Simulation summary

vanadium on Hf's site in free-standing monolayer 1T-HfSe2; HSE06 hybrid DFT (remark: depends on the cell's size; a hybrid suits the metal reservoir poorly; not checked against measurements); formation energy when neutral (from bcc V and hcp Hf) 2.18 eV
amorphous multicomponent oxide with In, Ga and Zn cations in a mole ratio of 2:1:2, O atom (bonded to 3 In and 1 Zn; 3.64 Å from the defect) at an O vacancy (charge +2; the missing O was bonded to 3 In; nearest metals In at 2.2 Å, In at 2.9 Å, In at 3.0 Å, Zn at 3.1 Å and Ga at 3.6 Å); HSE06 on r²SCAN geometries (remark: such values missed their lab check; a learned potential made the glass); quadrupole coupling C_Q of ¹⁷O -4.25 MHz
HNMe2 adsorbed on Si(100)-(2×1), with one OH and one H on each dimer, and every OH on the same side of the row, coverage 0.85 per nm², intact; ωB97M-V//r²SCAN+rVV10 (remark: not checked against measurements); adsorption energy (negative if bound) -0.76 eV
wurtzite AlN (P63mc), Li interstitial, +1 charge state, excluding phonon scattering by free carriers, isotropic average; r²SCAN + T-matrix and Boltzmann transport (remark: this method missed its lab check on dopants that give free carriers; the defect's scattering is probably a little low); lattice thermal conductivity at 300 K (1e17 defects/cm³) 344 W/(m K); lattice thermal conductivity at 300 K (1e18 defects/cm³) 342 W/(m K); lattice thermal conductivity at 300 K (1e19 defects/cm³) 325 W/(m K); lattice thermal conductivity at 300 K (1e20 defects/cm³) 243 W/(m K); lattice thermal conductivity at 300 K (1e21 defects/cm³) 121 W/(m K)
low-density amorphous structure of InGaZnO4 at 5.53 grams per cubic centimetre, mean spectrum of 8 random O atoms, defect-free, melt-quenched sample 4, broadened by 1 eV, energy scale aligned to the experimental peak of ZnO; r²SCAN with half a core hole (remark: not checked against measurements; a learned potential made the glass); peak cross-section of the O K-edge absorption (1st of 2 peaks) 0.86 Mb; peak cross-section of the O K-edge absorption (2nd of 2 peaks) 0.97 Mb
NaCl-type HgTe, r2SCAN-relaxed structure; r²SCAN + Boltzmann transport with a constant mean free path (remark: not checked against measurements; without dispersion, so weakly bound layers or chains may lie too far apart; the lattice has imaginary phonons at 295 K in one or more functionals); transverse orbital magnetoresistance Δρ/ρ (averaged over three axes, with field times mean free path at 100 T nm) 1.1 %; transverse orbital magnetoresistance Δρ/ρ (averaged over three axes, with field times mean free path at 1000 T nm) 46 %; longitudinal orbital magnetoresistance Δρ/ρ (averaged over three axes, with field times mean free path at 100 T nm) 0.36 %; longitudinal orbital magnetoresistance Δρ/ρ (averaged over three axes, with field times mean free path at 1000 T nm) 6.0 %
2H-MoS2 (P63/mmc) with P on 6.25% of the S sites (2.3×10²¹ cm⁻³), bulk layered crystal, periodic array of neutral dopants, at the undoped r2SCAN+rVV10 lattice, no spin-orbit coupling; LAK on r²SCAN+rVV10 geometries (remark: the same calculation in HSE06 missed its lab check); calculated change in the band gap (undoped host with as many holes in jellium) 0.011 eV; optical effective mass (undoped host with as many holes in jellium) 0.978 m_e; unscreened plasma energy (undoped host with as many holes in jellium) 1.80 eV
chlorine-modified amorphous Al2O3 (bare starting surface, 5.4 substitutions/nm², each replacing one O with 2 Cl), reaction O(surface) + Cl2(g) → 2 Cl(surface) + 1/2 O2(g), 1.11 nm² surface cell; r²SCAN+rVV10 (remark: not checked against measurements; a rebuilt layer, which a real surface needn't reach; one patch of a glass that a learned potential made); mean reaction energy (from zero up to this coverage) -0.26 eV